First-principles data

Compound & Case & Method & Remark & Result \\
\hline
α-cristobalite SiO2(101) with 4.9 single silanols per nm² & reaction O-VO(OiPr)2* + H2O + H2O → O-VO(OH)(OiPr)* + iPrOH + H2O (co-reactant's ligand exchange; following O-H* + VO(OiPr)3 → O-VO(OiPr)2* + iPrOH; the grafted V is bonded to one O of the surface), 1.63 nm² cell & r²SCAN+rVV10 & this method missed its lab check on barriers; a higher saddle may lie on the way & activation energy from the adsorbed state 0.77 eV; saddle-point energy relative to the separated reactants -0.61 eV; activation energy of the reverse reaction starting from the adsorbed products 0.29 eV; max(E$_j$ − E$_i$) over all states i and later states j of the reaction path, including the desorbed state 1.79 eV \\
F-terminated Ge(111) with one F per top-layer Ge atom & etch step (*Ge)3GeF + NH3(g) → (*Ge)3Ge(NH2) + HF(g) (NH3 replacing F), 1.25 nm² cell & rev-vdW-DF2//r²SCAN+rVV10 & r2SCAN+rVV10 missed its lab check on barriers; the saddle may be that of another motion & forward activation barrier from an intermediate state 0.62 eV; transition-state energy vs. reactants at infinite separation -0.24 eV; E$_a$,reverse relative to an intermediate 0.18 eV; largest cumulative energy rise from any state to a later one on the reaction and desorption pathway 1.04 eV \\
amorphous Si$_3$N$_4$ functionalized with NH$_2$ (4.3/nm²) and NH (4.3/nm²) & etch step (*N)2SiF2 + HF(g) → (*N)SiF3 + *NH (HF breaking the Si-N back bond, with a neighbouring group of the surface as the proton's relay; once the site has reacted with 1 HF), at the Si that starts bonded to F at 1.59, F at 1.60, N at 1.72 and N at 1.73 Å, whose 1.73 Å bond breaks, 1.16 nm² cell & HSE06-D3(BJ)//r²SCAN+rVV10 & r2SCAN+rVV10 missed its lab check on barriers; its edge-sharing tetrahedra may be unusually reactive; one patch of a glass that a learned potential made; one site of one small amorphous model; the surface is metastable, as it has a lower form & activation energy from the adsorbed state 1.17 eV; relative TS energy (separated reactants = 0) 0.41 eV; energy barrier for the reverse reaction 1.65 eV \\